When the V_Ga–V_Sb center in zincblende GaSb (charge -2, atom: Ga with 3 Sb at 2.61 to 2.62 Å, 3.2 Å from the defect) is calculated with r2SCAN meta-GGA, the ground-state partial charge on gallium from Bader analysis is 0.31 e and the change in Ga Bader charge relative to the perfect crystal is 0.00 e. We ran harmonic transition-state theory on rev-vdW-DF2 on the reaction H2* → 2 H* on Si-terminated PtSi(011) (axes b < a < c) precovered with 6.3 Cl per nm² (lateral cell area: 1.58 nm²) (remark: this method missed its lab check on clean surfaces' barriers; the surface itself rearranges) and found that its 200 °C forward rate constant, log10(k/s⁻¹) is 3.2, its 300 °C forward rate constant, log10(k/s⁻¹) is 4.2, its 400 °C forward rate constant, log10(k/s⁻¹) is 4.9, its common logarithm of the rate constant of the back reaction in s⁻¹ per site, at 300 °C and unit coverages is 7.9 and its log10 γ (reaction probability per gas-phase collision with the surface, no blocking by the layer, 300 °C) is -6.9. We ran ωB97M-V//ωB97X-D3(BJ) on the gas-phase dissociative ionization e⁻ + Ni(OH)(hfac) → Ni(OH) + hfac⁺ (rearranged) + 2 e⁻ (hfac: hexafluoroacetylacetonato) (remark: not checked against measurements) and found that its thermodynamic threshold energy at 0 K is 14.31 eV. When a single layer of SnS-type GeS (at -1% biaxial strain, in a form that is relaxed from a start with the two planes slid opposite ways, and the metals close together between the chalcogens, on the polar form's lattice) is calculated with r2SCAN+rVV10 (remark: not checked against measurements; the gap closes away from the polar form, so it's sensitive to the k-mesh), the E_tot w.r.t. the polar form is 63.32 meV per 4-atom cell. We ran transition-state theory on r2SCAN+rVV10 on the reaction N-H* + SiCl4 → N-SiCl3* + HCl (first ligand exchange) on TiN(111) capped by a complete NH layer occupying the next N layer's sites (lateral cell area of 0.93 nm²) (remark: this method missed its lab check on barriers; a higher saddle may lie on the way) and found that its log10 k_ads→TS (k in s⁻¹) at 300 °C is 2.2 and its log10 k_ads→TS (k in s⁻¹) at 400 °C is 3.6. We ran r2SCAN-D4/SMD//B3LYP-D4 on the aqueous-phase reaction in which ClO⁻ oxidizes the Ge-Ge bond of the germanium model cluster GeH2(OH)-GeH3 (stepwise oxidative pathway, 1 M etchant, 3 added explicit waters) (remark: this method missed its lab check; the change with temperature is unreliable; only the oxidant's O transfer was searched, and its Cl transfer may be much faster; ωB97M-V's barriers for Ge and SiGe are far above those from measured etch rates) and found that its log10(k_Eyring/s⁻¹) per bond at 80 °C with 1 mol/L etchant is 3.7. When the protonolysis reaction SiI(CH3)3(g) + HI(g) → SiI2(CH3)2(g) + CH4(g) is calculated with PBE0-D3(BJ)//ωB97X-D3(BJ) (remark: the same calculation in ωB97M-V missed its lab check on activation energies), the ΔH‡ (298 K, singlet path, vs. separated reactants) is 132.5 kJ mol⁻¹. We ran r2SCAN meta-GGA on an O atom (bonded to 3 In and 1 Zn at 1.97 to 2.17 Å) in amorphous mixed oxide of indium, gallium and zinc in the atomic proportions 3:2:1 (defect-free quenched configuration #8) (remark: such values missed their lab check; a learned potential made the glass; the sign means little, as η is near 1) and found that its C_Q(¹⁷O) is 2.83 MHz and its asymmetry parameter η of the electric field gradient tensor is 0.95. We ran optB86b-vdW on r2SCAN geometries on interstitial Sb in Ta4N5 (I4/m) (remark: not checked against measurements; a lower, disordered structure isn't counted; a lower resting form isn't counted; it pushes an atom of Ta off its site) and found that its dissolution energy of Sb, referenced to bulk Sb is 6.78 eV. We ran r2SCAN on HSE06 geometries on the Pt_Si–Sn_Si center in Si-I (charge +1, spin 1/2, about Cs symmetry, nucleus: Si with 3 Si at 2.34 to 2.36 Å and 1 Pt at 2.35 Å, with the most spin) and found that its Voronoi atomic spin population ρ is 0.199 electrons. We ran r2SCAN ΔSCF on HSE06 geometries on an O atom (bonded to 3 Al at 1.75 to 2.00 Å; 2.4 Å from the defect's centre; 3.0 Å into the amorphous Al2O3 from the interface) at an O vacancy with added 2 H (charge +4; 1.4 Å into the amorphous Al2O3 from the interface) in a stack of Al2O3 on SiO2 (both amorphous) (remark: atoms' shifts narrowly missed their lab check; one small model of the interface; includes a wider rearrangement of the stack; an unsure alignment; the passivant doesn't stay bonded at the defect) and found that its O 1s chemical shift from the average binding energy in the bulk-like region of the amorphous Al2O3 in the absence of the defect is 1.77 eV. When the reaction HCOOH* → HCO* + OH* on Ir(211) precovered with 1.6 (MeCp) per nm² (lateral cell area: 1.82 nm²) is calculated with rev-vdW-DF2 (remark: this method missed its lab check on clean surfaces' barriers; any barrier to entering the layer is left out), the transition-state level on the energy profile, with the gas-phase reactant as zero is -0.63 eV.